| Formula | System | Functional | Substitution energy [eV] |
|---|---|---|---|
| ZrHf₂S₄Se₂ | Zr-site vanadium in a sheet, 1-in-4 replacement | PBEsol | 2.8 |